1. In2K3Br5 (I4/mmm): r2SCAN+rVV10 atomic volume 35.0 Å^3/atom
2. Re3KO2N4 (Cm): HSE calculated Eg 1.13 eV
3. CuCsBr3 (C2221): r2SCAN+rVV10 net magnetic moment μ 0.00 μB/atom
4. VMnCuO4 (Cmcm): r²SCAN heat of formation -1.99 eV per atom
5. ordered K1.5Li0.5Ti2O5 (Cmcm): r2SCAN+rVV10 calculated Eg 3.53 eV
6. Cr2GeO5 (C2/c): r2SCAN+U heat of formation -2.15 eV per atom
7. Ni2RbTe2 (I4/mmm): r2SCAN+rVV10 atomic volume 24.5 Å^3/atom
8. Cs2ZnSiO4 (Cm): r²SCAN atomic volume 17.1 Å^3/atom